Simulation summary

| compound | space group | functional | bulk modulus K [GPa] |
|---|---|---|---|
| Co1 Mn2 Sn1 | Imm2, no. 44 | r²SCAN | 101 |